Calculated properties

Task: estimate the MS2 result for TaMn (Pm-3m).
Answer: theoretical band gap 0.00 eV

Task: estimate the evGW0@r2SCAN result for NaInS2 (P-3m1).
Answer: theoretical band gap 3.42 eV
In experiments on NaInS2 (R-3m), the band gap is 2.3 eV.